| Compound | Symmetry | Case | Functional | Surface energy [J/m²] |
|---|---|---|---|---|
| ZnMg2O3(10-10) surface | P-3m1 | 5.2 Å thick layer | DFT (PBEsol) | 2.33 |
| NbTaHfC3(110) surface | I4mm | 6.8 Å thick layer | MACE-MPA-0 (machine-learned potential) | 1.88 |